crystal & system & functional & remark & log10 of the reverse rate constant in s⁻¹ (250 °C) \\
\hline
clean W(110) & reaction HfCl4 → HfCl3* + Cl* at a full inhibitor layer of ethanethiol (bound by EtSH → C2H5S* + ½ H2; 6.1 per nm²), 1.48 nm² cell, gas at 10 Pa & transition-state theory on r2SCAN+rVV10 & not checked against measurements; a product has no bond to the surface, and might desorb; an unconfirmed saddle; other bonds change too; the inhibitors move aside, over an unknown barrier; with estimated vibrations & 9.7 \\
clean Mo(110) & reaction MoO2(acac)2 → MoO(acac)2* + O* (MoO2(acac)2 = bis(acetylacetonato)dioxomolybdenum) at a full inhibitor layer of acetic acid (bound by AcOH → C2H3O* + O* + ½ H2; 3.9 per nm²), 1.54 nm² cell, gas at 10 Pa & transition-state theory on rev-vdW-DF2//r2SCAN+rVV10 & not checked against measurements; other bonds change too; with estimated vibrations & 5.1 \\